| Compound | Space group | Case | Functional | Remark | Result |
|---|---|---|---|---|---|
| Sn3Si6C | Imm2, no. 44 | at p = 1 GPa | DFT (PBEsol) | - | electronic DOS in a window of about ±0.2 eV centered on the Fermi energy 0.135 states/eV per atom |
| NiMgO2 | I41/amd, no. 141 | - | DFT-LDA | not the ground state | electronic DOS in a window of about ±0.2 eV centered on the Fermi energy 0.457 states/eV per atom; spin polarization near E_F 12.45 %; largest local spin magnetic moment μ_spin 0.770 μ_B |
| RuAg | P4/mmm | - | rSCAN | - | electronic DOS in a window of about ±0.2 eV centered on the Fermi energy 1.294 states/eV per atom; average electron speed at the Fermi level 3.909 10⁵ m/s |
| BiInCdMg | Pmmm, no. 47 | -0.8% strain applied along the [001] axis | DFT-LDA | - | electronic DOS in a window of about ±0.2 eV centered on the Fermi energy 0.409 states/eV per atom; average electron speed at the Fermi level 9.507 10⁵ m/s; energy relative to the unstrained structure 0.249 meV per atom; uniaxial stress (tension positive) -0.361 GPa |
| Y2MoAl3 | R-3m | on the lattice of Sc2MoAl3 | rMS-RPBEl | - | electronic DOS in a window of about ±0.2 eV centered on the Fermi energy 0.691 states/eV per atom |
| RhRuMo4W2 | Pmmm, no. 47 | - | vdW-DF2 | - | electronic DOS in a window of about ±0.2 eV centered on the Fermi energy 1.188 states/eV per atom |
| Al2PtNb | P4/mmm, no. 123 | - | DFT-LDA | - | electronic DOS in a window of about ±0.2 eV centered on the Fermi energy 0.473 states/eV per atom; average electron speed at the Fermi level 4.210 10⁵ m/s |
| Cu2PbO3 | Cmmm, no. 65 | - | r2SCAN meta-GGA | - | electronic DOS in a window of about ±0.2 eV centered on the Fermi energy 0.322 states/eV per atom |
| V2TiSi6 | C222, no. 21 | keeping the TiNb2Si6 lattice | r2SCAN meta-GGA | - | electronic DOS in a window of about ±0.2 eV centered on the Fermi energy 0.346 states/eV per atom |
| BaPt2BAs | I4mm | - | DFT (PBEsol) | - | electronic DOS in a window of about ±0.2 eV centered on the Fermi energy 0.619 states/eV per atom; free-carrier plasma energy averaged over all directions 2.064 eV; intraband plasma frequency ω_p (E ∥ ab) 2.351 eV; c-axis Drude plasma frequency 1.312 eV; product of resistivity and electron mean free path, averaged over directions 24.06 10⁻¹⁶ Ω m²; ρ_0λ within the basal plane 18.38 10⁻¹⁶ Ω m² |
| Zr3HfC2N2 | Pmmm, no. 47 | - | HSE06 hybrid DFT | - | electronic DOS in a window of about ±0.2 eV centered on the Fermi energy 0.186 states/eV per atom |
| PdSi2 | Fm-3m, no. 225 | keeping the PdAl2 lattice | WC | - | electronic DOS in a window of about ±0.2 eV centered on the Fermi energy 0.336 states/eV per atom; average electron speed at the Fermi level 8.028 10⁵ m/s |